When an iron-for-gallium substitution (Fe_{Ga}) in alpha-Ga2O3 (q = +2, S = 3/2, n_def = 1×10²⁰ cm⁻³, without phonon–carrier scattering, orientational average) is calculated with r²SCAN + T-matrix and Boltzmann transport (remark: this method missed its lab check on dopants that give free carriers; leaves out scattering by the defect's spin or reorientation), the κ_lat at 300 K with the defects modeled as pure mass disorder is 16.3 W m⁻¹ K⁻¹. We ran PBEsol (partly with r²SCAN force constants) + T-matrix and Boltzmann transport on an aluminum-for-carbon substitution (Al_{C}) in 4H-SiC (4H, hexagonal C site, q=+4, 1 unpaired e⁻, Al in a vacancy–interstitial-like position, 1·10²⁰ defects per cm³, free-carrier scattering neglected, orientation average) (remark: the same calculation in r2SCAN missed its lab check on dopants that give free carriers; the defect's scattering is probably a little low; leaves out scattering by the defect's spin or reorientation; rough, as its electronic state depends on the k-points; sensitive to a small gap between the defect's levels) and found that its LTC at 300 K with the defect modelled solely by changes in interatomic force constants is 120 W m⁻¹ K⁻¹.